First-principles data

crystal & space group & method & remark & result \\
\hline
tetragonal tungsten disilicide & - & r2SCAN+SOC & The undoped crystal's own electrons and holes change the coefficient by 10 μV/K or more up to 10²⁰ per cm³ at 300 K, up to 10²¹ at 600 K and up to 10²¹ at 900 K, and the second set's often at heavier doping and lower temperature too. Those values, of which some even have their sign reversed, hang on the overlap, and on giving electrons and holes the same relaxation time. HSE06 gives these bands no gap & σaa/τ at zero doping and T = 300 K 130 ×10¹⁸ per Ω m s; σaa/τ at zero doping and T = 600 K 130 ×10¹⁸ per Ω m s; σaa/τ at zero doping and T = 900 K 130 ×10¹⁸ per Ω m s; σc/τ (undoped, 300 K) 160 ×10¹⁸ per Ω m s; σc/τ (undoped, 600 K) 160 ×10¹⁸ per Ω m s; σc/τ (undoped, 900 K) 170 ×10¹⁸ per Ω m s \\
Hg2GeO4 & Fddd & r2SCAN+SOC & The undoped crystal's own electrons and holes change the coefficient by 10 μV/K or more up to 10¹⁸ per cm³ at 900 K, and the second set's often at heavier doping and lower temperature too. Those values hang on the gap, and on giving electrons and holes the same relaxation time. r2SCAN usually makes a gap too narrow. HSE06 gives these bands a gap of 2.47 eV & σaa/τ at zero doping and T = 900 K 0.00093 ×10¹⁸ per Ω m s; ratio of b-axis electrical conductivity to relaxation time at 900 K without doping 0.00074 ×10¹⁸ per Ω m s; σc/τ (undoped, 900 K) 0.0019 ×10¹⁸ per Ω m s \\